Calculated properties

formula & symmetry & case & functional & surface energy [J/m2] \\
\hline
AlVO4(011) & Cmcm, No. 63 & - & r²SCAN+rVV10 & 0.88 \\
Pb2Pd2O7(331) & Fd-3m, No. 227 & - & r2SCAN & 0.81 \\
Cd4ZnO5 & R3m & (11-20) surface & r2SCAN & 0.80 \\
K2PbSnBr2Cl4(21-1) & P21/c, No. 14 & - & r²SCAN+rVV10 & 0.22 \\